First-principles data

1. dissociation of adsorbed RuO2 into adsorbed RuO and O on Ru(10-15): optB88-vdW//rev-vdW-DF2 (remark: the same calculation in rev-vdW-DF2 missed its lab check) reaction barrier measured from the adsorbed reactant 0.34 eV, saddle-point energy with respect to the gaseous reactant -6.09 eV
2. decomposition of adsorbed Si(CH3)2 to adsorbed SiCH3 and adsorbed CH3 on the Mo(110) surface: rev-vdW-DF2 (remark: this method missed its lab check) reaction barrier measured from the adsorbed reactant 0.22 eV